{"compound": "GeBiGaTe4", "system": "ultrathin sheet", "method": "LDA", "D(E) averaged from about 0.2 eV below to about 0.2 eV above EF [states/eV per atom]": 0.221}
{"compound": "tetragonal IrTi", "system": "+0.8% [110] uniaxial strain", "method": "MN15-L", "D(E) averaged from about 0.2 eV below to about 0.2 eV above EF [states/eV per atom]": 0.920, "mean Fermi velocity ⟨vF⟩ [10⁵ m/s]": 4.407}